Compound  Space group  System  Functional  Result
MgMo2O7  P21/c  at 300 K  r2SCAN  median velocity of phonons carrying heat along the worst-conducting direction 1.2 km s⁻¹; median lifetime of the phonons responsible for heat conduction along the hardest heat-flow direction 5.6 ps
Sr3Co(CN)3  P63/m  at 300 K  r2SCAN  v_median of heat carriers along the axis of largest κ 1.9 km s⁻¹; median phonon scattering time for heat-carrying modes in the direction of best heat conduction 6.9 ps
CuZn(OH)3Cl  P2_1/m, monoclinic  T/K = 300  r²SCAN+rVV10  median velocity of phonons carrying heat along the worst-conducting direction 1.8 km s⁻¹; median lifetime of the phonons responsible for heat conduction along the hardest heat-flow direction 20 ps
YO(NO3)  Pcca, orthorhombic  T/K = 300  r²SCAN+rVV10  v_median of heat carriers along the axis of largest κ 2.4 km s⁻¹; median phonon scattering time for heat-carrying modes in the direction of best heat conduction 2.3 ps